Task: estimate the DFT-PBEsol result for a neutral Mg vacancy (VMg) (site 1 of 2) in NiMg<sub>3</sub>O<sub>4</sub> (Cmmm, #65) (supercell of 32 atoms).
Answer: theoretical energy gap between occupied and unoccupied states 0.000 eV

Task: estimate the DFT-PBEsol result for a substitutional Si impurity at the Sb site (SiSb) (site 2 of 4) in AlGa<sub>5</sub>As<sub>2</sub>Sb<sub>4</sub> (Pm, #6) (x_Si = 12.5%).
Answer: theoretical energy gap between occupied and unoccupied states 0.000 eV